| formula | case | functional | remark | C_Q (e²qQ/h) of ¹¹⁵In [MHz] | EFG tensor asymmetry |
|---|---|---|---|---|---|
| amorphous InGaZnO4 (cooled at 270 K/ps) | In atom (with a share of the trapped electrons; neighbours O at 2.08, 2.11 and 2.21 Å; nearest metal Ga at 2.74 Å; 1.24 Å from the defect) at an O vacancy (charge 0; the missing O was bonded to 1 In, 2 Ga and 1 Zn; nearest metals In at 1.2 Å, Ga at 1.7 Å, Ga at 2.3 Å, Zn at 2.6 Å and In at 3.6 Å) | HSE06 on r²SCAN geometries | such values missed their lab check, which had only other elements; a learned potential made the glass | 333 | 0.47 |